| crystal | case | method | remark | integrated IR intensity of a single line as high as the loss peak, per cell [km/mol] |
|---|---|---|---|---|
| amorphous InGaZnO4 surface model (OH coverage = 6.9 nm⁻²) | loss peak (mostly the N-H stretch of hydrogen-bonded NH bonded to C and Si) in the infrared difference spectrum (after less before, reacting groups only, field normal to the surface, 20 cm-1 line width) of the step O-SiH2(NHtBu)* + H2O → O-SiH2(OH)* + tBuNH2 (earlier: SiH2(NHtBu)2 binds at O-H and loses NHtBu as tBuNH2), simulation cell of 1.2 nm² | r²SCAN+rVV10 | not checked against measurements; one small patch, and a learned potential made the glass; the product may have lower forms | 82 |
| (101)-oriented alpha-cristobalite SiO2 with 4.9 Q3 Si-OH surface sites per nm² | loss peak (mostly the bend of OH bonded to Al and Si) in the infrared difference spectrum (after less before, reacting groups only, field normal to the surface, 20 cm-1 line width) of the step Al-O-H* + Hf(NMe2)4 → Al-O-Hf(NMe2)3* + HNMe2 (earlier: AlMe3 monomer binds at O-H and loses Me as CH4, then H2O replaces the grafted group's Me with OH, releasing CH4 (twice)), simulation cell of 1.6 nm² | r²SCAN+rVV10 | not checked against measurements; the product may have lower forms | 190 |